With DFT (PBE), we obtain for As1 Ga1 In1 P1 (#26) a formation energy of -0.3 eV per atom.
Calculations on Zn3CdSe2S2 (Pm) with DFT (PBEsol) yield a formation energy of -0.7 eV per atom.